DFT results

ordered Rb0.5Li1.5Se (C2/m, No. 12) was studied in r2SCAN, where its NN Li–Se separation equals 2.40 Å and its NN Rb–Se separation equals 3.55 Å.

AcCrOSe2 (C2/m, No. 12) was studied in r2SCAN, where its NN Cr–O separation equals 1.99 Å, its NN Ac–O separation equals 2.47 Å and its NN Cr–Se separation equals 2.57 Å.

Within r2SCAN, K3TmF6 (P21/c) is found to have a NN Tm–F separation of 2.13 Å and a NN K–F separation of 2.56 Å.

Within r2SCAN+rVV10, Br6CdRb4 (R-3c, No. 167) is found to have a NN Cd–Br separation of 2.81 Å and a NN Rb–Br separation of 3.34 Å.

Within r2SCAN, C2InNb4Ni (P-6m2, No. 187) is found to have a NN Nb–C separation of 2.19 Å, a NN Nb–Ni separation of 2.65 Å and a NN Nb–In separation of 3.03 Å.

Within r2SCAN, Mg5PtZn4 (P4/mmm, No. 123) is found to have a NN Mg–Pt separation of 2.73 Å and a NN Mg–Zn separation of 2.80 Å.

Ga4Ni4Y3 (Immm, No. 71) was studied in r2SCAN, where its Ni–Ni nearest-neighbor distance equals 2.34 Å, its NN Ni–Ga separation equals 2.36 Å and its NN Y–Ni separation equals 3.01 Å.

La2YSn (P4/mmm) was studied in r2SCAN, where its La–La nearest-neighbor distance equals 3.43 Å and its NN Y–Sn separation equals 3.43 Å.

AmFr2O4 (I4/mmm, No. 139) was studied in r2SCAN, where its NN Am–O separation equals 1.87 Å and its NN Fr–O separation equals 3.16 Å.

Within r2SCAN, CoTi2 (Fd-3m, No. 227) is found to have a NN Ti–Co separation of 2.47 Å.

Sc6Co2Au (Immm) was studied in r2SCAN, where its Co–Co nearest-neighbor distance equals 2.17 Å, its NN Sc–Co separation equals 2.54 Å and its NN Sc–Au separation equals 2.83 Å.

Within r2SCAN, La6N2SSe3 (C2/m, No. 12) is found to have a NN La–N separation of 2.68 Å, a NN La–S separation of 2.87 Å and a NN La–Se separation of 2.98 Å.

Within r2SCAN, AlPt5Sb (P4/mmm, No. 123) is found to have a NN Pt–Sb separation of 2.70 Å, a NN Pt–Al separation of 2.74 Å and a Pt–Pt nearest-neighbor distance of 2.74 Å.

KHgTlTe (F-43m) was studied in r2SCAN+rVV10, where its NN Hg–Tl separation equals 3.49 Å, its NN K–Hg separation equals 3.49 Å and its NN K–Te separation equals 3.49 Å.

CoU6 (I4/mcm, No. 140) was studied in r2SCAN, where its U–U nearest-neighbor distance equals 2.56 Å and its Co–Co nearest-neighbor distance equals 2.59 Å.

Ra2S6U (P4_2/nmc, No. 137) was studied in r2SCAN+rVV10, where its S–S nearest-neighbor distance equals 2.08 Å, its NN U–S separation equals 2.78 Å and its NN Ra–S separation equals 3.30 Å.

Pt5GaAl2 (Pbam) was studied in r2SCAN, where its NN Pt–Ga separation equals 2.55 Å and its NN Pt–Al separation equals 2.60 Å.

Sc3SbN2 (P63/mmc) was studied in r2SCAN, where its NN Sc–N separation equals 2.20 Å and its NN Sc–Sb separation equals 3.01 Å.

Within r2SCAN+U, NaCu2CmF8 (I422, No. 97) is found to have a NN Cu–F separation of 1.90 Å, a nearest-neighbour distance d(Cm–F) of 2.36 Å and a NN Na–F separation of 2.41 Å.

AgCd3F20Hf3 (P6_3/m, No. 176) was studied in r2SCAN, where its NN Hf–F separation equals 1.99 Å, its NN Ag–F separation equals 2.09 Å and its NN Cd–F separation equals 2.20 Å.

Within r2SCAN, AuCaPdY (F-43m, No. 216) is found to have a NN Ca–Au separation of 3.06 Å, a NN Ca–Pd separation of 3.06 Å and a NN Y–Pd separation of 3.06 Å.

Within r2SCAN+rVV10, AgBaSbSe3 (P2_1/m, No. 11) is found to have a NN Ag–Se separation of 2.74 Å, a NN Sb–Se separation of 2.76 Å and a NN Ba–Se separation of 3.27 Å.

Within r2SCAN, Sc2MnC3 (Pbam) is found to have a C–C nearest-neighbor distance of 1.43 Å, a NN Mn–C separation of 2.02 Å and a NN Sc–C separation of 2.20 Å.

F7KTl2Zn2 (I4/mmm, No. 139) was studied in r2SCAN, where its NN Zn–F separation equals 1.99 Å, its NN K–F separation equals 2.85 Å and its NN Tl–F separation equals 2.88 Å.

Ag2O7Se2 (P-1, No. 2) was studied in r2SCAN, where its NN Se–O separation equals 1.62 Å and its NN Ag–O separation equals 2.37 Å.

Sc2Ni3Si4 (Cmce) was studied in r2SCAN, where its NN Ni–Si separation equals 2.30 Å and its NN Sc–Si separation equals 2.76 Å.

Within r2SCAN, Li5Mg7 (C2/m) is found to have a Li–Li nearest-neighbor distance of 2.91 Å, a NN Li–Mg separation of 2.93 Å and a Mg–Mg nearest-neighbor distance of 3.01 Å.

Within r2SCAN+rVV10, GdRbS3Zn (Cmcm, No. 63) is found to have a NN Zn–S separation of 2.30 Å, a NN Gd–S separation of 2.76 Å and a NN Rb–S separation of 3.34 Å.

Within r2SCAN, Ga2Ge5Y4 (P2/m, No. 10) is found to have a Ga–Ga nearest-neighbor distance of 2.41 Å, a NN Ga–Ge separation of 2.48 Å, a Ge–Ge nearest-neighbor distance of 2.54 Å and a NN Y–Ge separation of 2.96 Å.

Within r2SCAN, Hf3Ni2Si3 (Cmcm, No. 63) is found to have a NN Ni–Si separation of 2.26 Å and a NN Hf–Si separation of 2.70 Å.

Within r2SCAN, AuPd2Sr3 (Cmmm, No. 65) is found to have a NN Sr–Pd separation of 3.20 Å and a NN Sr–Au separation of 3.25 Å.

zinc blende Sn0.5Ge0.5 was studied in r2SCAN, where its NN Sn–Ge separation equals 2.65 Å.